Within transition-state theory on optB88-vdW//r2SCAN+rVV10, the reaction O-H* + Ru(C6H6)(chd) → O-Ru(chd)(C6H6·H)* (Ru(C6H6)(chd) = (benzene)(1,3-cyclohexadiene)ruthenium) on amorphous SiO2 film surface with an areal OH density of 4.1/nm² (1.45 nm² cell, gas at 10 Pa) (remark: r2SCAN+rVV10 missed its lab check on sticking probabilities; a lower path may exist; one patch of a glass that a learned potential made; the slab has a lower form; with estimated vibrations) is found to have a log10(k/s⁻¹) from the adsorbed state at 250 °C of -3.9.